F-terminated Si$_{0.5}$Ge$_{0.5}$(100)-(2×1) with one F per dimer atom, etch step (*Ge)(*Si)GeF2 + HF(g) → (*Si)GeF3 + *GeH (HF breaking the Ge-Ge back bond; once the site has reacted with 1 F2), at the Ge initially bonded to F at 1.72 and 1.78 Å, Si at 2.40 Å and Ge at 2.43 Å, breaking its 2.43 Å bond, 1.22 nm² cell; r²SCAN+rVV10 (remark: one random arrangement of the alloy); Ge-F distance at the transition state (a bond that the reaction forms): 1.90 Å; Ge-H distance at the transition state (a bond that the reaction forms): 1.80 Å; fluorine–hydrogen separation in the transition state for the bond that breaks: 1.18 angstrom; TS bond distance of the Ge–Ge bond cleaved in the reaction: 3.01 angstrom; lower bound for the imaginary wavenumber at the transition state: 754 cm⁻¹
H-terminated Ge(111) (one H per surface Ge atom), etch step (*Ge)GeF3 → *GeF + GeF2(g) (GeF2 leaving; once the site has reacted with 2 HF), cell area 1.25 nm²; r²SCAN+rVV10; Ge-F distance at the transition state (a bond that the reaction forms): 2.92 Å; germanium–fluorine separation in the transition state for the bond that breaks: 1.86 angstrom; TS bond distance of the Ge–Ge bond cleaved in the reaction: 3.54 angstrom